DFT results

| formula | system | theory | length of the new O-H bond in the product [Å] |
|---|---|---|---|
| α-quartz SiO2(10-10) surface with 7.6 vicinal Si-OH groups per nm² | etch step (*O)SiF3 + H2O(g) → *OH + SiF3(OH)(g) (H2O breaking the last Si-O back bond; once the site has reacted with 2 HF), 1.31 nm² cell | r²SCAN+rVV10 | 0.97 |